Simulation summary

## F at the Σ13 (431)[-111] symmetric tilt grain boundary in bcc Mo, one solute atom per 1.01 nm²
DFT (r2SCAN) results
remark: not checked against measurements
segregation energy to the free surface, referenced to a substitutional solute in bulk Mo, most favourable site on either fracture surface (negative favours segregation): -5.97 eV

## Ni at the Mo(110)/TiN(111) coincidence interface with Ti-terminated TiN, A = 0.98 nm² per solute, coincidence lattice of 14:13 surface meshes, azimuthal rotation 0.8°, TiN strained by 0.2% and -2.7%
DFT (r2SCAN) results
remark: not checked against measurements; an idealized interface, with no sites tried inside the TiN
solute segregation energy to the free Mo fracture surface relative to a substitutional site in bulk Mo (negative if bound): -0.86 eV

## Co segregant at the Ta-terminated Mo(110)/WC-type TaN(0001) coincidence interface, A = 1.05 nm² per solute, coincidence lattice of 15:14 surface meshes, azimuthal rotation 0.4°, TaN strained by 1.4% and -0.7%
DFT (r2SCAN) results
remark: not checked against measurements; an idealized interface, with no sites tried inside the TaN; the host has moments that may be an artifact
surface segregation energy, substitutional solute in bulk Mo to the TaN fracture surface, negative if bound: -0.73 eV